Simulation summary

Crystal & Space group & Theory & Result \\
\hline
orthorhombic Sr$_7$In$_3$N$_2$(021) surface & No. 65 & r²SCAN & E$_{surf}$ 0.58 J m-2 \\
Nd2CuO4-type La$_2$PdO$_4$ & - & r2SCAN+rVV10 & shear modulus μ 62 GPa; Young's modulus 162 GPa \\